Computed values

Q: What does revM11 give for Ga₆P₃AsSb₂ [#156]?
A: The theoretical widest DOS gap near the Fermi level EF is 4.707 eV and the theoretical electronic gap between occupied and empty levels is 4.707 eV.